First-principles data

MoIr₅ [C2/m, No. 12], (010) slab, film thickness 3.8 Å by HSE06 hybrid DFT => calculated E_g 0.00 eV
Co2Pd2Ni [R3m] by HSE12s => calculated E_g 0.00 eV
HfZrIr4 [F-43m] by MS-B86bl => calculated E_g 0.00 eV
YScTe [P4/nmm, No. 129], (100) slab, film thickness 10.5 Å by HSE06 hybrid DFT => calculated E_g 0.00 eV
ZnSnSbBi, (11-20) film, about 9 Å thick (on the ordered crystal's own axes) by r2SCAN meta-GGA => calculated E_g 0.00 eV
beta-HCoO₂, (101̄0) slab, film thickness 5.8 Å by DFT-LDA => calculated E_g 0.00 eV
Mg5Zn [P-6m2] by HSE06 hybrid DFT => calculated E_g 0.00 eV
ordered Ba₀.₇₅Sr₀.₂₅ [C2/m, No. 12], (100) slab, film thickness 15.3 Å by HSE06 hybrid DFT => calculated E_g 0.00 eV
NiCu₃ [I4/mmm, No. 139], (100) slab, film thickness 5.3 Å by r2SCAN meta-GGA => calculated E_g 0.00 eV; vs observed: bulk Cu0.75Ni0.25 (alloy, Fm-3m): band gap 0 eV (metallic, no gap)
MgAgInSe3 [Cm], (010) surface, 8.5 Å film by LAK => calculated E_g 2.03 eV
Cd₄Zr₃ScBi₄ [I4̄2m, No. 121] by BEEF-vdW => calculated E_g 0.00 eV
barium tellurate (BaTeO₄) [P2₁/c, No. 14] by sX-LDA => calculated E_g 4.10 eV